First-principles data

molybdenite (molybdenum disulfide) in P6₃/mmc, no. 194, (W_{Mo} + C_{S}) complex, 2H polytype, at the measured lattice, charge 0, atom: Mo with 1 C at 2.02 Å and 5 S at 2.41 to 2.44 Å, 2.0 Å from the defect | HSE06 ΔSCF on r²SCAN geometries (remark: such values missed their lab check, which had only other elements) | Mo 3d core-electron binding energy shift (ΔCEBE) relative to the pristine lattice -0.16 eV